| Crystal | Space group | System | Theory | Remark | Smallest-magnitude principal value of the ¹⁴N hyperfine tensor [MHz] | Nitrogen-14 hyperfine interaction tensor eigenvalue with the middle absolute value [MHz] | Largest-magnitude principal value of the ¹⁴N hyperfine tensor [MHz] | Part of the ¹⁴N hyperfine constant a_iso due to core-electron spin polarization [MHz] |
|---|---|---|---|---|---|---|---|---|
| gallium nitride (GaN) | - | complex of a Ga vacancy and Al on the Ga site, charge 0, spin 3/2, about Cs symmetry, nucleus: N with 3 Ga at 1.92 to 1.93 Å, with the most spin, mean of 2 alike | HSE06 | - | 1.61 | 1.65 | 34.4 | -11.2 |
| beta-silicon nitride | - | Sb on the N site, charge -1, spin 1/2, on the N site with 3 Si at a mean 1.74 Å, about Cs symmetry, nucleus: N with 3 Si at 1.76 to 1.77 Å, 2.36 Å from the atom with the most spin | HSE06 | this charge is never the stable one | 4.22 | 4.22 | 8.84 | -1.23 |
| wurtzite AlN | P63mc | As on Al's site, charge -3, spin 1/2, about C1 symmetry, nucleus: N with 4 Al at 1.81 to 2.04 Å, 2.42 Å from the atom with the most spin | HSE06 | this charge is never the stable one | 3.21 | 3.62 | 9.90 | -1.67 |
| sinoite (disilicon dinitride oxide) | - | complex of the H interstitial and a N vacancy, charge -1, spin 1/2, about C1 symmetry, nucleus: N with 3 Si at 1.71 to 1.81 Å, 1.81 Å from the atom with the most spin | HSE06 | this charge is never the stable one | 35.8 | 36.1 | 42.7 | -1.34 |